{"formula": "monoclinic Ba₂SnTe₃", "sg": "C2/c, monoclinic", "xc": "GGA-PBEsol", "calculated band gap [eV]": 1.57}